PET-OMat-S (machine-learned potential) gives tetragonal In3B2Sb5 (space group I-4m2, #119) an elastic stiffness constant C44 of 28.18 GPa, a Poisson's ratio (Hill) of 0.306, a Vickers hardness HV from an empirical formula of 3.516 GPa, a longitudinal wave velocity of the polycrystalline aggregate of 3.815 km s⁻¹, a S-wave velocity of the polycrystalline material of 2.016 km s⁻¹ and a θD from the mean sound velocity of 220.3 K.
rev-vdW-DF2 gives Pb2BiTaO6 (space group C2/m) (-2% biaxial strain in the (100) plane) a CBM effective mass of 0.47 mₑ.